Computed values

CuLaMgP2 (P3m1, #156) by r2SCAN meta-GGA → mass density 4.65 g/cc, formation energy with respect to competing phases -16 meV atom⁻¹, cohesive energy 4.32 eV per atom
libethenite-type HO5PZn2 by r2SCAN meta-GGA → mass density 4.04 g/cc, formation energy with respect to competing phases 7 meV atom⁻¹, cohesive energy 4.46 eV per atom [experiment: HO5PZn2 (tarbuttite, P-1): density 4.12 g/cm³ (single crystal, yellowish natural crystals)]
Cd3SnP2S2 (Pmc21) by r2SCAN+rVV10 → mass density 4.81 g/cc, formation energy with respect to competing phases 9 meV atom⁻¹, cohesive energy 3.05 eV per atom
Mg3Al2B2 (P-6m2) by r2SCAN meta-GGA → mass density 2.33 g/cc, cohesive energy 3.56 eV per atom, total DOS at the Fermi energy 0.31 per eV per atom